DFT (LDA) gives polar orthorhombic (Pca21) HfO2 with Ca on 3.12% of the cation sites and Nb on 6.25% of the cation sites (stress-free, one quasi-random Hf29Nb2CaO64 cell, single domain, axis 1 the long one and 3 along the polarization as counted from fluorite) (remark: not checked against measurements) a piezoelectric coefficient e33 of -1.44 C/m2, a piezoelectric coefficient e31 of -1.34 C/m2, a piezoelectric coefficient e32 of -1.38 C/m2, a piezoelectric coefficient e15 of -0.15 C/m2 and a piezoelectric coefficient e24 of 0.75 C/m2.
DFT-PBEsol gives wurtzite GaN with Ca on 16.7% of the cation sites and Ti on 16.7% of the cation sites ((0001) film at +2% biaxial strain, one quasi-random Ga32Ca8Ti8N48 cell, single domain) (remark: not checked against measurements) a piezoelectric coefficient e33 of 1.54 C/m2, a piezoelectric coefficient e31 of -0.26 C/m2, a piezoelectric coefficient e15 of -0.15 C/m2 and an effective e31 of a clamped film of -1.01 C/m2.
DFT-PBEsol gives Sc/Ta co-substituted Pca2₁ Hf₀.₅Zr₀.₅O₂ (Sc on 6.25% of cation sites, Ta on 6.25% of cation sites) (at zero stress, single quasirandom Hf₁₄Zr₁₄Sc₂Ta₂O₆₄ supercell without domain walls, tensor axes: 1 long axis, 3 along P (P = 0 in fluorite)) (remark: not checked against measurements) a piezoelectric coefficient e33 of -1.42 C/m2, a piezoelectric coefficient e31 of -1.69 C/m2, a piezoelectric coefficient e32 of -1.58 C/m2, a piezoelectric coefficient e15 of -0.28 C/m2 and a piezoelectric coefficient e24 of 0.72 C/m2.
DFT-PBEsol predicts that Si-alloyed polar Pca2₁ HfO₂ with Si on 6.25% of cation sites (at zero stress, single quasirandom Hf₃₀Si₂O₆₄ supercell without domain walls, tensor axes: 1 long axis, 3 along P (P = 0 in fluorite)) (remark: not checked against measurements) has a piezoelectric coefficient e33 of -1.84 C/m2, a piezoelectric coefficient e31 of -2.44 C/m2, a piezoelectric coefficient e32 of -1.55 C/m2, a piezoelectric coefficient e15 of -0.59 C/m2 and a piezoelectric coefficient e24 of 0.86 C/m2.
DFT-PBEsol predicts that Y-substituted wurtzite Al₀.₇₅Sc₀.₂₅N (16.7% cation-site substitution) (no applied stress, one SQS realization with cell contents Al₂₈Sc₁₂Y₈N₄₈, uniformly poled (one domain)) (remark: not checked against measurements) has a piezoelectric coefficient e33 of 2.73 C/m2, a piezoelectric coefficient e31 of -0.79 C/m2, a piezoelectric coefficient e15 of -0.30 C/m2 and an effective e31 of a clamped film of -2.81 C/m2.
r2SCAN+rVV10 gives Yb-substituted wurtzite AlN (25% cation-site substitution) (no applied stress, one SQS realization with cell contents Al₃₆Yb₁₂N₄₈, uniformly poled (one domain)) (remark: not checked against measurements) a piezoelectric coefficient e33 of 2.02 C/m2, a piezoelectric coefficient e31 of -0.74 C/m2, a piezoelectric coefficient e15 of -0.34 C/m2 and an effective e31 of a clamped film of -1.70 C/m2.
DFT-r2SCAN predicts that Lu-substituted wurtzite GaN (16.7% cation-site substitution) ((0001) film, +1% biaxial strain, one Ga₄₀Lu₈N₄₈ SQS, single-domain) (remark: not checked against measurements) has a piezoelectric coefficient e33 of 1.41 C/m2, a piezoelectric coefficient e31 of -0.43 C/m2, a piezoelectric coefficient e15 of -0.22 C/m2 and an effective e31 of a clamped film of -0.98 C/m2.
r2SCAN+rVV10 gives Y-substituted wurtzite GaN (8.33% cation-site substitution) ((0001) film, -2% biaxial strain, one Ga₄₄Y₄N₄₈ SQS, single-domain) (remark: not checked against measurements) a piezoelectric coefficient e33 of 0.78 C/m2, a piezoelectric coefficient e31 of -0.67 C/m2, a piezoelectric coefficient e15 of -0.46 C/m2 and an effective e31 of a clamped film of -0.93 C/m2.
DFT-r2SCAN predicts that polar orthorhombic (Pca21) Hf0.5Zr0.5O2 with Al on 6.25% of the cation sites and compensating vacancies on 1.56% of the O sites ((001) film at +1% biaxial strain, one quasi-random Hf15Zr15Al2O63 cell, single domain, axis 1 the long one and 3 along the polarization as counted from fluorite) (remark: not checked against measurements) has a piezoelectric coefficient e33 of -1.43 C/m2, a piezoelectric coefficient e31 of -2.39 C/m2, a piezoelectric coefficient e32 of -1.59 C/m2, a piezoelectric coefficient e15 of -0.44 C/m2 and a piezoelectric coefficient e24 of 0.85 C/m2.
DFT-HSE06 predicts that wurtzite AlN with Be on 8.33% of the cation sites and Si on 8.33% of the cation sites (stress-free, one quasi-random Al40Be4Si4N48 cell, single domain) (remark: not checked against measurements) has a piezoelectric coefficient e33 of 1.44 C/m2, a piezoelectric coefficient e31 of -0.56 C/m2, a piezoelectric coefficient e15 of -0.26 C/m2 and an effective e31 of a clamped film of -0.98 C/m2.
DFT-r2SCAN predicts that Zn and W co-doped wurtzite GaN (6.25% and 2.08% of cation sites, respectively) (no applied stress, one SQS realization with cell contents Ga₄₄Zn₃WN₄₈, uniformly poled (one domain)) (remark: not checked against measurements) has a piezoelectric coefficient e33 of 0.70 C/m2, a piezoelectric coefficient e31 of -0.41 C/m2, a piezoelectric coefficient e15 of -0.26 C/m2 and an effective e31 of a clamped film of -0.59 C/m2.
r2SCAN+rVV10 gives polar orthorhombic (Pca21) ZrO2 with Ce on 18.8% of the cation sites (stress-free, one quasi-random Zr26Ce6O64 cell, single domain, axis 1 the long one and 3 along the polarization as counted from fluorite) (remark: not checked against measurements) a piezoelectric coefficient e33 of -1.64 C/m2, a piezoelectric coefficient e31 of -1.01 C/m2, a piezoelectric coefficient e32 of -1.67 C/m2, a piezoelectric coefficient e15 of -0.11 C/m2 and a piezoelectric coefficient e24 of 0.76 C/m2.